Computed values

| compound | space group | case | method | remark | result |
|---|---|---|---|---|---|
| barium orthophosphate | R3̄m, no. 166 | conduction electrons | HSE06 + spin-orbit coupling | - | thermoelectric power at 900 K and a carrier density of 1e+18 cm⁻³ -746 uV/K; thermoelectric power at 900 K and a carrier density of 1e+19 cm⁻³ -547 uV/K; thermoelectric power at 900 K and a carrier density of 1e+20 cm⁻³ -350 uV/K; thermoelectric power at 900 K and a carrier density of 1e+21 cm⁻³ -162 uV/K |
| CuZnRhO4 | Imma | at 300 K | DFT-r2SCAN | - | cubic-to-harmonic force ratio in percent at classical thermal displacements 16; percentage share of four-phonon interactions in the scattering of heat-conducting phonons 5; 100 × κ_C/(κ_P + κ_C) 1 |
| Ga₂Se₅ | C2/m, no. 12 | - | r2SCAN and r2SCAN+rVV10 | has imaginary modes | electronic contribution to the dielectric constant 8.96; refractive index 2.99; optical birefringence 1.169; sub-bandgap reflectance 0.249; electronic polarizability α_e 30.2 Å³ per formula unit; highest polar longitudinal optical phonon frequency 306 1/cm |
| Ga₂Mg₂BaN₄ | Cm, no. 8 | - | DFT-r2SCAN | - | average energy of the polar longitudinal-optic modes 57 meV |